BaLa2Cu2O6 in I4/mmm; r2SCAN; heat of formation -2.49 eV atom⁻¹
antifluorite Mg2Sn in Fm-3m; r2SCAN; heat of formation -0.26 eV atom⁻¹ [experimental value: formation enthalpy = -80.6 kJ/mol]
monoclinic PuCo3 in C2/m, monoclinic; r2SCAN; heat of formation -0.05 eV atom⁻¹
monoclinic U2V2O11 (uranyl divanadate) in C2/m, monoclinic; r²SCAN+rVV10; heat of formation -2.82 eV atom⁻¹
orthorhombic TbNiSi3 in Cmmm, orthorhombic; r2SCAN; heat of formation -0.72 eV atom⁻¹
tetragonal Ca3Pd13Sb2 in I4/mmm, tetragonal; r2SCAN; heat of formation -0.53 eV atom⁻¹
4H-silicon carbide in P6_3mc, hexagonal; r2SCAN; heat of formation -0.29 eV atom⁻¹ [experimental value: formation enthalpy = -66.6 kJ/mol, or -0.345 eV/atom (4H)]
hexagonal Ba3AsN in P6_3/mmc, hexagonal; r²SCAN+rVV10; heat of formation -1.07 eV atom⁻¹
CoAl3O6 in R-3; r²SCAN+U; heat of formation -2.83 eV atom⁻¹
monoclinic Sr2Mg(BO3)2 in C2/m, monoclinic; r2SCAN; heat of formation -3.04 eV atom⁻¹
cubic ordered SrBr1.5Cl0.5 in Pn-3m, cubic; r²SCAN+rVV10; heat of formation -2.52 eV atom⁻¹
rhombohedral Pb6BeI14 in R3, rhombohedral; rev-vdW-DF2; heat of formation -0.58 eV atom⁻¹